Simulation summary

β-Si3N4(0001) with 6.0 NH2 and 6.0 NH per nm², reaction N-H* + Hf(OMe)4 → N-Hf(OMe)3* + MeOH (first ligand exchange), 1.50 nm² cell by r2SCAN+rVV10 => net charge of the reacting H atom from Bader analysis of the transition state 0.56 e, net charge of the reacting Hf atom from Bader analysis of the transition state 2.64 e, net charge of the reacting O atom from Bader analysis of the transition state -1.23 e
OH-terminated α-cristobalite SiO2(101), 4.9 single SiOH/nm², reaction O-H* + O-AlCl2* → (O)2AlCl* + HCl (later ligand exchange; following O-H* + AlCl3 → O-AlCl2* + HCl; the grafted Al is bonded to one O and one OH of the surface), lateral cell area of 1.63 nm² by r2SCAN+rVV10 => net charge of the reacting H atom from Bader analysis of the transition state 0.42 e, net charge of the reacting O atom from Bader analysis of the transition state -1.64 e, net charge of the reacting Al atom from Bader analysis of the transition state 2.54 e, net charge of the reacting Cl atom from Bader analysis of the transition state -0.45 e
hydroxylated m-HfO2(-111) with 2.3 terminal and 2.3 bridging OH groups per nm², reaction O-H* + SiPh(OMe)3 → O-SiPh(OMe)2* + MeOH (first ligand exchange), lateral cell area of 1.31 nm² by r2SCAN+rVV10 (remark: the saddle covers only a later part of the step) => net charge of the reacting H atom from Bader analysis of the transition state 0.63 e, net charge of the reacting Si atom from Bader analysis of the transition state 3.23 e
GaN(0001), with OH on three in four of the top Ga atoms and H2O on the rest, reaction O-H* + HfCl4 → O-HfCl3* + HCl (first ligand exchange), lateral cell area of 1.05 nm² by r2SCAN+rVV10 (remark: other bonds change too; the polar slab has an unscreened field) => net charge of the reacting H atom from Bader analysis of the transition state 0.49 e, net charge of the reacting Hf atom from Bader analysis of the transition state 2.58 e, net charge of the reacting Cl atom from Bader analysis of the transition state -0.56 e